* unsupported orthorhombic GeO2(001) film (α-PbO2 type, Pbcn, 10 cation layers), indexed on a 4.3 × 5.3 × 4.8 Å cell, bare: r²SCAN+rVV10 (remark: not checked against measurements) tensile surface stress along the 4.30 Å in-plane lattice vector (compression negative) -0.68 N/m, surface stress σ_s perpendicular to the 4.30 Å cell vector (negative if compressive) -5.52 N/m